DFT results

## surface reaction CH3C(O)CHC(CH2)O_ads → CH2C(O)CHC(CH2)O_ads + H_ads on single-crystal Mo(111)
harmonic transition-state theory on rev-vdW-DF2 results
remark: this method missed its lab check on barriers
log10 of the rate constant of the forward reaction in s⁻¹ at 200 °C: 11.1
log10 of the rate constant of the forward reaction in s⁻¹ at 300 °C: 11.3
log10 of the rate constant of the forward reaction in s⁻¹ at 400 °C: 11.5
log10 of the backward rate constant in site⁻¹ s⁻¹ at 300 °C and unit coverages: 6.8